Simulation summary

Q: What does r2SCAN give for tetragonal NaVN2 [I-42d]?
A: The electron effective mass in the ab plane is 1.4 m_e and the effective electron mass in the c direction is 0.80 m_e.

Q: What does r2SCAN+rVV10 give for C10H16N4O8P2 [P-1]?
A: The n(O 2p) per atom summed over filled states is 5.0, the band center ε_2p − E_VBM of occupied O states is -4.18 eV, the n(N 2p) per atom summed over filled states is 3.6 and the band center ε_2p − E_VBM of occupied N states is -6.28 eV.